{"formula": "GdPtHgMg", "sg": "F4̄3m", "case": "4.5 GPa", "xc": "PBE", "net moment [μB per atom]": 1.78}